When the reaction Ti(CH3)CpCl2* + H* → TiCpCl2* + CH4* on Al-terminated Al3Ti(110) is calculated with optB88-vdW//rev-vdW-DF2 (remark: the same calculation in rev-vdW-DF2 missed its lab check; the barrier may be far too high, as the path may not begin at the reactant's lowest pose), the energy barrier measured from the isolated adsorbed reactants is 0.94 eV.

When the reaction of adsorbed RuF with adsorbed H to give adsorbed Ru and adsorbed HF on the Al-terminated (100) surface of RuAl is calculated with RPBE//rev-vdW-DF2 (remark: an earlier saddle may be higher), the energy barrier measured from the isolated adsorbed reactants is 1.43 eV.

We ran r2SCAN+rVV10//rev-vdW-DF2 on the reaction NH3* + Br* → NH2* + HBr* on Si-terminated ZrSi2(021) (axes c < a < b) (remark: the same calculation in rev-vdW-DF2 missed its lab check) and found that its energy barrier measured from the isolated adsorbed reactants is 1.39 eV.

When *CH3CH(CH3)NCH + *O → *CH3CH(CH3)NC + *OH on Ni(111) is calculated with RPBE//rev-vdW-DF2, the energy barrier measured from the isolated adsorbed reactants is 1.30 eV.

When *CH2CCH + *O → *CH2CC + *OH on Cu(111) is calculated with RPBE//rev-vdW-DF2, the energy barrier measured from the isolated adsorbed reactants is 0.77 eV.

When the reaction Mo(EtCp)2* + H* → Mo(EtCp)* + EtCpH* on Mo(110) (EtCpH: 1-ethylcyclopentadiene) is calculated with rev-vdW-DF2 (remark: this method missed its lab check; the saddle is only one stage's, and another may be higher; DFT didn't follow the whole path), the energy barrier measured from the isolated adsorbed reactants is 1.78 eV.

When the reaction Ti(N(CH3)2)2Cl2* + H* → Ti(N(CH3)2)Cl2* + HN(CH3)2* on Si-terminated C54-TiSi2(111) is calculated with RPBE//rev-vdW-DF2, the energy barrier measured from the isolated adsorbed reactants is 1.16 eV.

When the reaction Mo(Cp)* + H* → Mo* + CpH* on Mo/Si-terminated tetragonal MoSi2(110) is calculated with r2SCAN+rVV10//rev-vdW-DF2 (remark: the same calculation in rev-vdW-DF2 missed its lab check; the saddle has no imaginary mode on a rigid slab; the saddle is only one stage's, and another may be higher; DFT didn't follow the whole path), the energy barrier measured from the isolated adsorbed reactants is 2.44 eV.

We ran optB88-vdW//rev-vdW-DF2 on Al(C2H5)(ad) + H(ad) → Al(ad) + C2H6(ad) on Al/Sc-terminated Al3Sc(111) (remark: the same calculation in rev-vdW-DF2 missed its lab check) and found that its energy barrier measured from the isolated adsorbed reactants is 1.99 eV.

When the reaction Ir(Cp)* + H* → Ir* + CpH* on Ir(111) is calculated with r2SCAN+rVV10//rev-vdW-DF2 (remark: the same calculation in rev-vdW-DF2 missed its lab check; the saddle is only one stage's, and another may be higher; DFT didn't follow the whole path), the energy barrier measured from the isolated adsorbed reactants is 2.68 eV.

When *CH3C(C)CHC(C)CH3 + *O → *CH3C(C)CHC(C)CH2 + *OH on Ru(0001) is calculated with rev-vdW-DF2 (remark: this method missed its lab check; the barrier may be too low, as DFT didn't follow the whole path), the energy barrier measured from the isolated adsorbed reactants is 1.68 eV.

When *CH2CHCH2 + *O → *CH2CHCH + *OH on Rh(111) is calculated with optB88-vdW//rev-vdW-DF2 (remark: the same calculation in rev-vdW-DF2 missed its lab check), the energy barrier measured from the isolated adsorbed reactants is 1.61 eV.

We ran rev-vdW-DF2 on the reaction NH3* + Br* → NH2* + HBr* on Al-terminated Al3Ta(110) (remark: this method missed its lab check; a lower minimum lies just before the saddle) and found that its energy barrier measured from the isolated adsorbed reactants is 1.40 eV.

We ran r2SCAN+rVV10//rev-vdW-DF2 on the reaction Ta(CH3O)* + H* → Ta* + CH3OH* on Si-terminated TaSi2(10-12) (remark: the same calculation in rev-vdW-DF2 missed its lab check; the saddle is only one stage's, and another may be higher; DFT didn't follow the whole path) and found that its energy barrier measured from the isolated adsorbed reactants is 2.50 eV.

When Al(CH3)3* + WCl5* → Al(CH3)3Cl* + WCl4* on W(110) is calculated with RPBE//rev-vdW-DF2 (remark: only an estimate, as no saddle converged), the energy barrier measured from the isolated adsorbed reactants is 0.28 eV.

We ran optB88-vdW//rev-vdW-DF2 on the elementary step H2O(ads) + Cl(ads) → HCl(ads) + OH(ads) on θ-CuAl2(001) with Al termination (remark: the same calculation in rev-vdW-DF2 missed its lab check; a lower minimum lies just before the saddle) and found that its energy barrier measured from the isolated adsorbed reactants is 0.60 eV.